First-principles data

crystal  theory  remark  E_ad from the free atom, after surface incorporation or rearrangement [eV]
isolated Co adatom on Cu(100) with 25% Sn in the top layer  r2SCAN+rVV10  this method missed its lab check on metal adatoms; the added element's arrangement is assumed; one such structure, met by chance  -3.846